First-principles data

- 4H-carborundum, 4H structure, mean over crystal directions: PBEsol (partly with r2SCAN force constants) + Boltzmann transport (3- and 4-phonon scattering) (remark: not checked against measurements) lattice thermal conductivity at 300 K without isotope scattering 479 W/m·K